DFT results

Crystal; Case; Method; Remark; Result
N(CH3)2 transfer from adsorbed AlH2(N(CH3)2) to the Al-terminated RuAl(100) surface (leaving adsorbed AlH2); -; harmonic transition-state theory on optB88-vdW//rev-vdW-DF2; the same calculation in rev-vdW-DF2 missed its lab check on barriers; "log10 of the forward rate constant in s⁻¹ (200 °C) 1.6; log10 of the forward rate constant in s⁻¹ (300 °C) 3.6; log10 of the forward rate constant in s⁻¹ (400 °C) 5.0; log10 of the backward rate constant in s⁻¹ (300 °C, per site at unit coverages) 9.4; log10 of the reaction probability per collision from the gas (300 °C) 0.0"
reaction Ta((CH3)3CN)(N(CH3)2)2(NH3)* → Ta((CH3)3CN)(N(CH3)2)(NH3)* + N(CH3)2* on N-terminated ε-TaN(10-11); -; harmonic transition-state theory on rev-vdW-DF2; "this method missed its lab check on barriers; the barrier may be too low, as DFT didn't follow the whole path"; "log10 of the forward rate constant in s⁻¹ (200 °C) 7.5; log10 of the forward rate constant in s⁻¹ (300 °C) 8.6; log10 of the forward rate constant in s⁻¹ (400 °C) 9.4; log10 of the backward rate constant in s⁻¹ (300 °C, per site at unit coverages) -2.0"
elementary step *CH3N → *CH3 + *N on the Hf/N-terminated (100) facet of HfN; -; harmonic transition-state theory on optB88-vdW//rev-vdW-DF2; "the same calculation in rev-vdW-DF2 missed its lab check on barriers; the program warned about an electronic state"; "log10 of the forward rate constant in s⁻¹ (200 °C) -8.8; log10 of the forward rate constant in s⁻¹ (300 °C) -5.2; log10 of the forward rate constant in s⁻¹ (400 °C) -2.6; log10 of the backward rate constant in s⁻¹ (300 °C, per site at unit coverages) -2.5"
scission of COH* into CO* and H* on the (011) face of PtSi terminated by Si (axes b < a < c); -; harmonic transition-state theory on optB88-vdW//rev-vdW-DF2; "the same calculation in rev-vdW-DF2 missed its lab check on barriers; the surface itself rearranges"; "log10 of the forward rate constant in s⁻¹ (200 °C) 8.5; log10 of the forward rate constant in s⁻¹ (300 °C) 9.2; log10 of the forward rate constant in s⁻¹ (400 °C) 9.8; log10 of the backward rate constant in s⁻¹ (300 °C, per site at unit coverages) -2.7"
the reaction Mo(CH2CHCH2)(Cp)* → Mo(CH2CHCH2)* + (Cp)* on Mo(111); -; harmonic transition-state theory on r2SCAN+rVV10//rev-vdW-DF2; "the same calculation in rev-vdW-DF2 missed its lab check on barriers; DFT didn't follow the whole path"; "log10 of the forward rate constant in s⁻¹ (200 °C) 1.7; log10 of the forward rate constant in s⁻¹ (300 °C) 3.6; log10 of the forward rate constant in s⁻¹ (400 °C) 4.9; log10 of the backward rate constant in s⁻¹ (300 °C, per site at unit coverages) 0.7"
elementary step *AlO → *Al + *O on Ru(0001); -; harmonic transition-state theory on rev-vdW-DF2; this method missed its lab check on barriers; "log10 of the forward rate constant in s⁻¹ (200 °C) 8.6; log10 of the forward rate constant in s⁻¹ (300 °C) 9.3; log10 of the forward rate constant in s⁻¹ (400 °C) 9.8; log10 of the backward rate constant in s⁻¹ (300 °C, per site at unit coverages) 8.3"
the reaction WOBr2* → WOBr* + Br* on W(110); -; harmonic transition-state theory on RPBE//rev-vdW-DF2; an earlier saddle may be higher; "log10 of the forward rate constant in s⁻¹ (200 °C) 13.0; log10 of the forward rate constant in s⁻¹ (300 °C) 13.1; log10 of the forward rate constant in s⁻¹ (400 °C) 13.1; log10 of the backward rate constant in s⁻¹ (300 °C, per site at unit coverages) 3.0"
elementary step Al(CH3)ClI* + * → AlClI* + CH3* on Al-terminated Al3Ti(110); -; harmonic transition-state theory on r2SCAN+rVV10//rev-vdW-DF2; the same calculation in rev-vdW-DF2 missed its lab check on barriers; "log10 of the forward rate constant in s⁻¹ (200 °C) 8.5; log10 of the forward rate constant in s⁻¹ (300 °C) 9.1; log10 of the forward rate constant in s⁻¹ (400 °C) 9.6; log10 of the backward rate constant in s⁻¹ (300 °C, per site at unit coverages) 11.7; log10 of the reaction probability per collision from the gas (300 °C) 0.0"
loss of one O atom from adsorbed CO2 to the surface, forming CO* and O*, on Si-terminated CoSi2(111); -; harmonic transition-state theory on rev-vdW-DF2; "this method missed its lab check on barriers; the barrier may be too low, as DFT didn't follow the whole path"; "log10 of the forward rate constant in s⁻¹ (200 °C) 5.5; log10 of the forward rate constant in s⁻¹ (300 °C) 7.0; log10 of the forward rate constant in s⁻¹ (400 °C) 8.1; log10 of the backward rate constant in s⁻¹ (300 °C, per site at unit coverages) 3.9; log10 of the reaction probability per collision from the gas (300 °C) -4.0"
decomposition of CH3OH* to CH3* + OH* on the Si-terminated (10-11) facet of hexagonal-phase MoSi2; -; harmonic transition-state theory on RPBE//rev-vdW-DF2; a structure isn't fully relaxed; "log10 of the forward rate constant in s⁻¹ (200 °C) 4.9; log10 of the forward rate constant in s⁻¹ (300 °C) 6.6; log10 of the forward rate constant in s⁻¹ (400 °C) 7.7; log10 of the backward rate constant in s⁻¹ (300 °C, per site at unit coverages) -8.0; log10 of the reaction probability per collision from the gas (300 °C) -10.0"
elementary step CH2C* → CH2* + C* on the silicon-terminated (011) surface of IrSi (indexed with b < a < c); -; harmonic transition-state theory on RPBE//rev-vdW-DF2; the barrier may be too low, as DFT didn't follow the whole path; "log10 of the forward rate constant in s⁻¹ (200 °C) -7.8; log10 of the forward rate constant in s⁻¹ (300 °C) -4.1; log10 of the forward rate constant in s⁻¹ (400 °C) -1.5; log10 of the backward rate constant in s⁻¹ (300 °C, per site at unit coverages) 6.2"
SiHI* → SiH* + I* on C49 TiSi2(021) (Si-terminated, a < c < b setting); -; harmonic transition-state theory on r2SCAN+rVV10//rev-vdW-DF2; the same calculation in rev-vdW-DF2 missed its lab check on barriers; "log10 of the forward rate constant in s⁻¹ (200 °C) 10.0; log10 of the forward rate constant in s⁻¹ (300 °C) 10.5; log10 of the forward rate constant in s⁻¹ (400 °C) 10.8; log10 of the backward rate constant in s⁻¹ (300 °C, per site at unit coverages) 3.2"
the reaction SiClI3* → SiClI2* + I* on Ni/Si-terminated NiSi(111); -; harmonic transition-state theory on r2SCAN+rVV10//rev-vdW-DF2; "the same calculation in rev-vdW-DF2 missed its lab check on barriers; the saddle is mainly another motion than the bond's breaking"; "log10 of the forward rate constant in s⁻¹ (200 °C) 11.2; log10 of the forward rate constant in s⁻¹ (300 °C) 11.6; log10 of the forward rate constant in s⁻¹ (400 °C) 11.8; log10 of the backward rate constant in s⁻¹ (300 °C, per site at unit coverages) -6.2; log10 of the reaction probability per collision from the gas (300 °C) -0.1"
H* + W(OH)Cl4* → H2O* + WCl4* on Si-terminated tetragonal WSi2(112); -; harmonic transition-state theory on RPBE//rev-vdW-DF2; "the surface itself rearranges; a lower path, on which other bonds change too, may exist; a much lower path may exist; only an estimate, as no saddle converged; a reactant or product has no intact minimum; further bonds break past the saddle"; "log10 of the forward rate constant in s⁻¹ (200 °C, per site at unit coverages) -18.0; log10 of the forward rate constant in s⁻¹ (300 °C, per site at unit coverages) -12.5; log10 of the forward rate constant in s⁻¹ (400 °C, per site at unit coverages) -8.7"
the reaction Ta(CH3CH(CH2)CH3)Br4* → TaBr4* + CH3CH(CH2)CH3* on Al-terminated Al3Ta(110); -; harmonic transition-state theory on r2SCAN+rVV10//rev-vdW-DF2; "the same calculation in rev-vdW-DF2 missed its lab check on barriers; the barrier may be too low, as DFT didn't follow the whole path"; "log10 of the forward rate constant in s⁻¹ (200 °C) 8.6; log10 of the forward rate constant in s⁻¹ (300 °C) 9.3; log10 of the forward rate constant in s⁻¹ (400 °C) 9.7; log10 of the backward rate constant in s⁻¹ (300 °C, per site at unit coverages) 0.0"
the reaction CH3CNHCH* → CH3CNHC* + H* on Rh(111); -; harmonic transition-state theory on r2SCAN+rVV10//rev-vdW-DF2; "the same calculation in rev-vdW-DF2 missed its lab check on barriers; the slab's lower magnetic state isn't used"; "log10 of the forward rate constant in s⁻¹ (200 °C) 7.1; log10 of the forward rate constant in s⁻¹ (300 °C) 8.2; log10 of the forward rate constant in s⁻¹ (400 °C) 9.0; log10 of the backward rate constant in s⁻¹ (300 °C, per site at unit coverages) 7.6"
reaction Ti(N(CH3)2)2* → Ti(CH3NCH2)(N(CH3)2)* + H* on Al-terminated γ-TiAl(110); -; harmonic transition-state theory on rev-vdW-DF2; "this method missed its lab check on barriers; the barrier may be too low, as DFT didn't follow the whole path"; "log10 of the forward rate constant in s⁻¹ (200 °C) 8.4; log10 of the forward rate constant in s⁻¹ (300 °C) 9.1; log10 of the forward rate constant in s⁻¹ (400 °C) 9.7; log10 of the backward rate constant in s⁻¹ (300 °C, per site at unit coverages) 6.2"
reaction Mo(N(CH3)2)(NH)* → Mo(N(CH3)2)* + NH* on Mo/N-terminated β-Mo2N(001); -; harmonic transition-state theory on rev-vdW-DF2; this method missed its lab check on barriers; "log10 of the forward rate constant in s⁻¹ (200 °C) -2.5; log10 of the forward rate constant in s⁻¹ (300 °C) 0.2; log10 of the forward rate constant in s⁻¹ (400 °C) 2.1; log10 of the backward rate constant in s⁻¹ (300 °C, per site at unit coverages) 6.4"
the reaction SiClI3* → SiClI2* + I* on Co/Si-terminated CoSi(100); -; harmonic transition-state theory on RPBE//rev-vdW-DF2; an adsorbate has partly split; "log10 of the forward rate constant in s⁻¹ (200 °C) 11.8; log10 of the forward rate constant in s⁻¹ (300 °C) 11.9; log10 of the forward rate constant in s⁻¹ (400 °C) 11.9"
surface dissociation step CCCC(ad) → 2 C2(ad) on iridium(211); -; harmonic transition-state theory on RPBE//rev-vdW-DF2; -; "log10 of the forward rate constant in s⁻¹ (200 °C) 5.6; log10 of the forward rate constant in s⁻¹ (300 °C) 7.0; log10 of the forward rate constant in s⁻¹ (400 °C) 7.9; log10 of the backward rate constant in s⁻¹ (300 °C, per site at unit coverages) -2.1"
surface decomposition of AlH(CH3)2* to Al(CH3)2* + H* on the Al termination of θ-CuAl2(001); -; harmonic transition-state theory on optB88-vdW//rev-vdW-DF2; the same calculation in rev-vdW-DF2 missed its lab check on barriers; "log10 of the forward rate constant in s⁻¹ (200 °C) 7.5; log10 of the forward rate constant in s⁻¹ (300 °C) 8.4; log10 of the forward rate constant in s⁻¹ (400 °C) 9.1; log10 of the backward rate constant in s⁻¹ (300 °C, per site at unit coverages) 13.1; log10 of the reaction probability per collision from the gas (300 °C) 0.0"
the reaction CH2NH2* → CHNH2* + H* on Al/Ni-terminated NiAl(110); -; harmonic transition-state theory on optB88-vdW//rev-vdW-DF2; the same calculation in rev-vdW-DF2 missed its lab check on barriers; "log10 of the forward rate constant in s⁻¹ (200 °C) 6.2; log10 of the forward rate constant in s⁻¹ (300 °C) 7.3; log10 of the forward rate constant in s⁻¹ (400 °C) 8.1; log10 of the backward rate constant in s⁻¹ (300 °C, per site at unit coverages) 8.9"
the reaction NH3* + Cl* → NH2* + HCl* on Si-terminated TaSi2(10-12); -; harmonic transition-state theory on optB88-vdW//rev-vdW-DF2; the same calculation in rev-vdW-DF2 missed its lab check on barriers; "log10 of the forward rate constant in s⁻¹ (200 °C, per site at unit coverages) 1.7; log10 of the forward rate constant in s⁻¹ (300 °C, per site at unit coverages) 3.8; log10 of the forward rate constant in s⁻¹ (400 °C, per site at unit coverages) 5.2; log10 of the backward rate constant in s⁻¹ (300 °C, per site at unit coverages) 7.9"
reaction Cu(hfac)(cod)* → Cu(cod)* + hfac* on Cu(111); cod: 1,5-cyclooctadiene, hfac: hexafluoroacetylacetonate; harmonic transition-state theory on optB88-vdW//rev-vdW-DF2; "the same calculation in rev-vdW-DF2 missed its lab check on barriers; no saddle was found on the path"; "log10 of the forward rate constant in s⁻¹ (200 °C) 11.8; log10 of the forward rate constant in s⁻¹ (300 °C) 12.2; log10 of the forward rate constant in s⁻¹ (400 °C) 12.4; log10 of the reaction probability per collision from the gas (300 °C) 0.0"